Simulation summary

| formula | space group | system | theory | remark | result |
|---|---|---|---|---|---|
| diffusion of the pair of substitutional Co and a vacancy on Ru sites in bulk CsCl-type RuAl | - | - | RPBE | not checked against measurements | migration barrier 2.03 eV |
| bare Rh(111) | - | band of the O-C stretch of CH3 bonded to O (one mode per cell) at the reacting site before the step OMe* + H* → MeOH (earlier: MeOH dissociates at a bond to H), 1.0 nm² cell | rev-vdW-DF2 | - | mean length of the stretching bonds 1.434 Å |
| non-polar orthorhombic (Pbcn) Hf0.75Zr0.25O2 with Ti on 6.25% of the cation sites | - | stress-free, one quasi-random Hf23Zr7Ti2O64 cell | r2SCAN+rVV10 | not checked against measurements | energy relative to the polar Pca21 phase 52.6 meV per formula unit |
| anatase (titanium dioxide) | - | Mg_{Ti}-Y_{Ti} pair, charge -1, atom: Y with 6 O at 2.12 to 2.27 Å, part of the defect | HSE06 ΔSCF on r2SCAN geometries | such values missed their lab check, which had only other elements | core-level Y 3d binding-energy shift (relative to Y on Ti's site at charge -1) 0.82 eV |
| ordered Ga0.875Al0.125As | F-43m, #216 | Li_{i}, ordered alloy | DD-RSH-CAM + a hydrogenic model with r2SCAN's band mass | a lower state may be missing; spin-orbit coupling matters here, and is left out; this method missed its lab check | transition level above valence band (+1/0) 1.71 eV; transition level below conduction band (+1/0) 0.00 eV |
| (0001)-oriented β-Si3N4 with 6.0 NH2 and 6.0 NH surface species per nm² | - | band of the antisymmetric Hf-N stretch of NH2 bonded to Hf (2 modes per cell) at the reacting site before the step N-H* + N-Hf(NH2)3* → (N)2Hf(NH2)2* + NH3 (earlier: HfCl4 binds at N-H and loses Cl as HCl, then NH3 replaces the grafted group's Cl with NH2, releasing HCl (three times)), cell area 1.5 nm² | r2SCAN+rVV10 | - | mean length of the stretching bonds 2.103 Å; Cartesian force constant between the bond's two atoms (along the bond) 12.9 eV/Å² |
| oxygen vacancy (V_O) close to the interface between amorphous ZrO2 and amorphous Al2O3 | - | 2.0 Å deep in the a-ZrO2 layer measured from interface 1, bonded to 3 Zr | HSE06 hybrid DFT | one site in one model; a metastable level; the glass itself may hold the carrier; the defect moves or rebonds away from this site; a nearby site is lower; a lower state of another sort isn't counted; not converged with the cell's size; a lower structure may be missing; this method missed its lab check | transition level above valence band of amorphous ZrO2 (+2/+1) 4.38 eV; transition level below conduction band of amorphous ZrO2 (+2/+1) 0.68 eV; transition level above valence band of amorphous Al2O3 (+2/+1) 4.42 eV; transition level below conduction band of amorphous Al2O3 (+2/+1) 1.01 eV |
| the reaction CoCp(CO)2* → Co(CO)2* + (Cp)* on Si-terminated CoSi2(111) precovered with 8.1 H per nm² | - | 1.49 nm² cell | r2SCAN+rVV10//rev-vdW-DF2 | the same calculation in rev-vdW-DF2 missed its lab check on clean surfaces' barriers; the layer has a lower arrangement that the search missed; DFT didn't follow the whole path; it binds differently on the clean surface; the clean surface's value is doubtful | energy of the transition state less that on the clean surface, both relative to the gas 0.34 eV |
| w-aluminum nitride | - | Cr_{Al}, charge +2, spin 1/2, about Cs symmetry, nucleus: Al with 4 N at 1.87 to 1.97 Å, 3.16 Å from the atom with the most spin, mean of 2 alike | PBEsol on HSE06 geometries | the isotropic part lacks core polarization | isotropic ²⁷Al hyperfine coupling a 15.2 MHz; axial ²⁷Al hyperfine coupling b (A∥ = a + 2b) 1.57 MHz |
| reaction Mo(PhMe)2* → Mo(PhMe)* + PhMe* on Mo(110) precovered with 9.1 H per nm² | - | surface cell area 1.75 nm² | rev-vdW-DF2 | this method missed its lab check on clean surfaces' barriers; the path may rise further; any barrier to entering the layer is left out; only an estimate, as no saddle converged | energy of the transition state relative to the gas-phase reactant -0.84 eV |
| CH3CH2O adsorbed on CH2CHCH2-precovered Ir(111) with 2.9 CH2CHCH2 per nm² | - | surface cell area 1.03 nm² | rev-vdW-DF2 | the layer rearranges into a higher form than its reference, and a lower one may exist | shortest bond from adsorbate O to surface Ir 2.00 Å; longest C-H bond length within the adsorbate 1.13 Å; C-C bond length within the adsorbate 1.52 Å; C-O bond length within the adsorbate 1.40 Å |
| 4H-silicon carbide | - | C_{Si}-C_{Si} pair, most favourable atomic arrangement for each defect charge | HSE06 hybrid DFT | not checked against measurements | change in formation energy at a hydrostatic volume change of +1.5% (charge +1, Fermi level at the valence band top) 334 meV; change in formation energy at +2% biaxial strain in the (001) plane (charge +1, Fermi level at the valence band top) 716 meV; change in formation energy at -1% strain under uniaxial stress along [100] in the most favourable orientation (charge +1, Fermi level at the valence band top) -156 meV; change in formation energy at +1% strain under uniaxial stress along [100] in the most favourable orientation (charge +1, Fermi level at the valence band top) 101 meV |